Computed values

Q: What does HSE06 give for Mg on Al's site next to a vacancy of O in alpha-Al2O3 (R-3c) (in its lowest form at each charge) (remark: not checked against measurements)?
A: The lowest principal value of the elastic dipole (positive if it expands the crystal) (charge -1, Fermi level at the valence band top) is -1.1 eV, the middle principal value of the elastic dipole (positive if it expands the crystal) (charge -1, Fermi level at the valence band top) is 7.4 eV and the highest principal value of the elastic dipole (positive if it expands the crystal) (charge -1, Fermi level at the valence band top) is 9.1 eV.

Task: estimate the r2SCAN result for a free-standing 0.72 nm thick (110) film of scandium trialuminide (Pm$\bar{3}$m, #221) (atomic layers: 5, termination: Al on both faces) (remark: not checked against measurements).
Answer: excess energy over the bulk crystal (0 K, surplus atoms referred to Al metal) 0.412 eV/atom and excess energy per nominal surface area (0 K, surplus atoms referred to Al metal) 1.40 J/m²

Task: estimate the HSE06 on r2SCAN geometries result for an extra Mo atom in amorphous Zn2SiO4 (charge +4, Fermi level at mid-gap, mean over cells' lowest sites) (remark: not checked against measurements; a learned potential made the glass).
Answer: solution energy (against a free Mo atom) -5.64 eV

Task: estimate the r2SCAN-D4//ωB97X-D3(BJ) result for the gas-phase dissociation LaCl3(NCMe) → LaCl2(NCMe) + Cl (NCMe: acetonitrile) (remark: not checked against measurements).
Answer: bond dissociation energy at 0 K 4.90 eV